Calculated properties

With PET-OMat-S+D3(BJ) (machine-learned potential), we obtain for C₂₀H₁₀N₂ [P1̄, #2] (under 2 GPa pressure) a frequency of the lowest Γ-point optical mode (negative values denote imaginary frequencies) of 65.22 cm-1.
Calculations on Y₃Pd₄As₄ (yttrium palladium arsenide) [Immm, #71] with PET-OMat-S (machine-learned potential) yield a frequency of the lowest Γ-point optical mode (negative values denote imaginary frequencies) of -55.26 cm-1.
With PET-OMat-S (machine-learned potential), we obtain for Na₂AgAuS₂ (sodium silver gold sulfide) [P6̄m2, #187] a frequency of the lowest Γ-point optical mode (negative values denote imaginary frequencies) of 34.38 cm-1.
With PBEsol, we obtain for TiTaCo4Ni2 [Pmm2] a frequency of the lowest Γ-point optical mode (negative values denote imaginary frequencies) of 144.5 cm-1.
Calculations on C₁₂H₂₄MnN₆O₂S₄ [P2₁/c, #14] (under 2 GPa pressure) with MACE-MPA-0+D3(BJ) (machine-learned potential) yield a frequency of the lowest Γ-point optical mode (negative values denote imaginary frequencies) of 26.79 cm-1.
Calculations on AgIn2AsSe2 [I-4m2] with PBEsol yield a frequency of the lowest Γ-point optical mode (negative values denote imaginary frequencies) of 30.63 cm-1.
With PET-MAD-S 1.6 (machine-learned potential), we obtain for ordered YTe₀.₅S₀.₅ [R3̄m, #166] a frequency of the lowest Γ-point optical mode (negative values denote imaginary frequencies) of 118.5 cm-1.
Calculations on ScLuAl₂O₆ (scandium lutetium aluminum oxide) [P3̄m1, #164] with PBEsol yield a frequency of the lowest Γ-point optical mode (negative values denote imaginary frequencies) of 102.4 cm-1, a mean high-frequency relative permittivity of 4.024, a directionally averaged long-wavelength refractive index of 2.006 and a Δn (n_e − n_o) of -0.069.
Calculations on Co₄PdSi₅ (cobalt palladium silicide) [P4/m, #83] with SevenNet-l3i5 (machine-learned potential) yield a frequency of the lowest Γ-point optical mode (negative values denote imaginary frequencies) of 14.35 cm-1.
With PBEsol, we obtain for intermetallic BaLi₄Y₄ [I4/mmm, #139] a frequency of the lowest Γ-point optical mode (negative values denote imaginary frequencies) of -68.03 cm-1.
Calculations on intermetallic LaCuAuGa₂ [I4̄m2, #119] with HSE06 yield a frequency of the lowest Γ-point optical mode (negative values denote imaginary frequencies) of 21.31 cm-1.
With PET-OMat-S (machine-learned potential), we obtain for intermetallic FePtPdNi₅ [P4/mmm, #123] a frequency of the lowest Γ-point optical mode (negative values denote imaginary frequencies) of 111.3 cm-1.
With PET-OMat-S+D3(BJ) (machine-learned potential), we obtain for Cu₂ZnTiS₄ (copper zinc titanium sulfide) [Pmn2₁, #31] a frequency of the lowest Γ-point optical mode (negative values denote imaginary frequencies) of 44.31 cm-1.
With PBEsol, we obtain for PtCo3 [Imm2] a frequency of the lowest Γ-point optical mode (negative values denote imaginary frequencies) of 131.4 cm-1.
With rVV10, we obtain for C12H4I4O2S4 [P-1] (at 8 GPa) a frequency of the lowest Γ-point optical mode (negative values denote imaginary frequencies) of 57.48 cm-1.
With PBEsol, we obtain for intermetallic Pt₃AlNi₄ [Pmm2, #25] a frequency of the lowest Γ-point optical mode (negative values denote imaginary frequencies) of 52.13 cm-1.
With MACE-MPA-0 (machine-learned potential), we obtain for intermetallic Rb₂K₂SnBi₂ [R3̄m, #166] a frequency of the lowest Γ-point optical mode (negative values denote imaginary frequencies) of -49.61 cm-1.
With PBEsol, we obtain for TiNb2Ir4Al [R-3m] a frequency of the lowest Γ-point optical mode (negative values denote imaginary frequencies) of -36.16 cm-1.
With SevenNet-0 (machine-learned potential), we obtain for Hf₃Ta₂C₃N₂ [I4/mmm, #139] a frequency of the lowest Γ-point optical mode (negative values denote imaginary frequencies) of 59.74 cm-1.
Calculations on Ga₃SbAs₂ [I4̄m2, #119] with PBEsol+D3 yield a frequency of the lowest Γ-point optical mode (negative values denote imaginary frequencies) of 55.37 cm-1.
With HSE06, we obtain for intermetallic Pd₉AuSn₂ [P4/mmm, #123] a frequency of the lowest Γ-point optical mode (negative values denote imaginary frequencies) of 60.42 cm-1.
With PBEsol, we obtain for LaPtPb2Si [I4mm] a frequency of the lowest Γ-point optical mode (negative values denote imaginary frequencies) of 48.56 cm-1.
With PBEsol, we obtain for intermetallic WFe₂Ni₅ [I4/mmm, #139] a frequency of the lowest Γ-point optical mode (negative values denote imaginary frequencies) of 89.50 cm-1.
With r2SCAN+D3(BJ), we obtain for C6Cl4O2 [P21/c] (at 4.5 GPa) a frequency of the lowest Γ-point optical mode (negative values denote imaginary frequencies) of 32.98 cm-1.
With PET-OMAD-S (machine-learned potential), we obtain for SrC2 [P-1] (on the lattice of CaC2) a frequency of the lowest Γ-point optical mode (negative values denote imaginary frequencies) of 258.4 cm-1.
Calculations on Zr3Co2Sn3 [P-62m] with PET-OMat-S (machine-learned potential) yield a frequency of the lowest Γ-point optical mode (negative values denote imaginary frequencies) of 77.32 cm-1.
Calculations on C₈H₃₂N₄O₁₆P₄ [I4̄, #82] (under 1 GPa pressure) with r2SCAN+D3(BJ) yield a frequency of the lowest Γ-point optical mode (negative values denote imaginary frequencies) of 51.50 cm-1.
Calculations on ordered Ba₀.₅Sr₀.₅In [R3m, #160] with MACE-MPA-0 (machine-learned potential) yield a frequency of the lowest Γ-point optical mode (negative values denote imaginary frequencies) of 70.57 cm-1.
With PET-OMAD-S (machine-learned potential), we obtain for BeZn₃Te₃S [R3m, #160] a frequency of the lowest Γ-point optical mode (negative values denote imaginary frequencies) of 55.93 cm-1.
Calculations on LaAlS₃ (lanthanum aluminum sulfide) [R3̄c, #167] with PBEsol yield a frequency of the lowest Γ-point optical mode (negative values denote imaginary frequencies) of 28.14 cm-1.
With LDA, we obtain for PbH₃Br [Cmc2₁, #36] a frequency of the lowest Γ-point optical mode (negative values denote imaginary frequencies) of 23.18 cm-1, a mean high-frequency relative permittivity of 5.293 and a directionally averaged long-wavelength refractive index of 2.301.
Calculations on La2Co4GeSb3 [P-4m2] with PBEsol yield a frequency of the lowest Γ-point optical mode (negative values denote imaginary frequencies) of 61.09 cm-1.